First-principles data

DFT-PBEsol run on tetragonal CoCu7 (space group P4/mmm) finished: D(E) averaged from about 0.4 eV below to about 0.4 eV above EF = 0.728 states/eV per atom, spin polarization near the Fermi level = -53.58 %, largest local spin magnetic moment μ_spin = 1.220 μ_B
DFT-PBEsol run on Mg4GaSn, slab cut parallel to the (101) plane, thickness ≈ 11 Å, indexed as {111} in the underlying cubic cell, Al substituted for the outermost Mg finished: electron work function = 4.06 eV